{"compound": "KRbTl2O2", "space_group": "Cm", "system": "-2.4% biaxial strain in the (010) plane, other dimensions held", "method": "r²SCAN", "mean nearest-neighbor separation [angstrom]": 2.454, "shortest bond length from Rb to its first coordination sphere [angstrom]": 2.772, "first-shell Rb bond distance (max.) [angstrom]": 2.779}
{"compound": "MgScPt", "space_group": "#63", "system": "-3% isotropic strain within the (001) plane", "method": "BEEF-vdW", "V/N [A^3/atom]": 18.6}
{"compound": "magnesium hafnate", "space_group": "#148", "system": "with the lattice vectors of CdHfO3", "method": "r²SCAN", "ε(0)": 25.5}
{"compound": "MgNi2In", "space_group": "#194", "method": "OFR2", "formation enthalpy [eV atom⁻¹]": -0.17}